Calculated properties

Within HSE12, the (10-10) surface of Mg3N2 (P63/mmc) (12.0 Å film) is found to have an ionization energy of 4.10 eV. A sheet of In2Ga6Se7S was studied in HISS+SOC, where its ionization energy equals 6.56 eV. Within MS-PBEl, a sheet of tetragonal SrBiSe2F (No. 129) (2L) is found to have an ionization energy of 5.07 eV. Within PBEsol, hexagonal KLiS(11-20) surface (No. 194) (10.4 Å slab) is found to have an ionization energy of 4.32 eV. Within r²SCAN+SOC, the (010) surface of Ba2Se3 (P-1) (9.8 Å film) is found to have an ionization energy of 3.90 eV. Within r²SCAN+rVV10, the (100) surface of ZnTa2O6 (Imm2) (8.4 Å film) is found to have an ionization energy of 7.24 eV. Within PBEsol, the (110) surface of β-TaNO (P21/c) (3.5 Å film) is found to have an ionization energy of 5.74 eV. Within PBEsol, tetragonal In2Ga3As4Sb(100) surface (No. 119) (4.2 Å slab) is found to have an ionization energy of 4.56 eV. The (010) surface of BiAs3Se6 (P21/m) (5.7 Å film) was studied in r²SCAN, where its ionization energy equals 5.46 eV. Within HSEsol, a sheet of MnSn2O2Cl2 (C2/m) (2 layers) (remark: not the ground state) is found to have an ionization energy of 6.17 eV. orthorhombic CaH2F4(010) surface (No. 70) (10.1 Å slab) was studied in r²SCAN, where its ionization energy equals 9.13 eV. cubic Fr2KAlCl6(110) surface (No. 225) (15.0 Å slab) was studied in GAM, where its ionization energy equals 6.24 eV.